Simulation summary

We ran r2SCAN on P on O's site in α-Al2O3 (R-3c) (charge +1, atom: Al with 5 O at 1.74 to 2.28 Å and 1 P at 2.20 Å, 2.2 Å from the defect) and found that its Bader charge of Al (ground state) is 2.47 e and its change in the Bader charge of Al (from the perfect crystal) is -0.04 e. We ran rev-vdW-DF2//r²SCAN+rVV10 on HBr on hydroxylated wz-ZnO(10-10) (3.0 terminal OH, 3.0 bridging OH, 3.0 H2O per nm²) (coverage 0.75 per nm², reacted: split into Br (unbound) and H (on O), 1 Br-H bond opened) (remark: not checked against measurements) and found that its reactive adsorption energy from the gas (negative if exothermic) is -1.19 eV. We ran RPBE//rev-vdW-DF2 on the H-transfer step from adsorbed CH3NC(CH3)NCH to the Rh(111) surface, CH3NC(CH3)NCH* → CH3NC(CH3)NC* + H* (remark: no saddle, as the path falls straight to the products) and found that its energy of the proposed path's top above the adsorbed reactant is 0.43 eV. We ran HSE06 on one F atom replacing one O atom in amorphous In-Ga-Zn oxide (In:Ga:Zn atomic ratio 1:3:6) (O site initially coordinated by four Zn (1.97, 1.97, 1.98, 2.07 Å), Fermi level at the CBM, chemical potentials from ½F2 and ½O2) (remark: a learned potential made the glass; not checked against measurements; one site in one model) and found that its formation energy (charge +1) is -0.56 eV. When a primary knock-on silicon atom in CSi (P6_3mc, No. 186) (4H structure, one of the nonequivalent lattice sites, 4-fold coordinated by C, 192-atom simulation cell, T = 0 K, initial velocity along [-0.2 -0.8 1 0.35] at 54° to a nearest-neighbor direction, aimed 0.7 Å wide of the Si atom 4.3 Å ahead) is calculated with r²SCAN molecular dynamics (remark: not checked against measurements), the threshold displacement energy (for any lasting damage) is 64.5 eV and the threshold displacement energy (for a Frenkel pair, not necessarily of the struck atom) is 64.5 eV. When SiCl4 on clean In0.5Ga0.5As(110) (associative (non-dissociative) adsorption at 0.69 nm⁻²) is calculated with r²SCAN+rVV10 (remark: the alloy is an ordered stand-in; at best metastable, as a reacted form is lower in r2SCAN+rVV10), the shortest bond from adsorbate Cl to surface In is 3.10 Å and the largest change in Si-Cl bond length on adsorption is 0.024 Å. When intermediate IM2 in the Si-Ge bond-breaking reaction of HF2⁻(aq) with the SiGe model cluster SiH2(OH)-Ge(SiH3)3 (3 further explicit waters, etchant at 1 mol/L, associative path; at this point: with the bond broken and a new group on the center) is calculated with B3LYP-D4/C-PCM, the Si-Ge distance (bond to the leaving group) is 4.783 Å, the Si-F distance (new bond) is 1.631 Å and the angle between the new bond and the bond to the leaving group is 147 degrees. When GaN:Ge (P63mc, [Ge] = 1.2×10²¹ cm⁻³, 2.78% of Ga sites) (neutral dopants in a periodic supercell, undoped r2SCAN lattice parameters, without SOC) is calculated with TASK on r²SCAN geometries (remark: not checked against measurements), the Fermi level above the conduction band edge (undoped host with as many electrons in jellium) is 1.334 eV.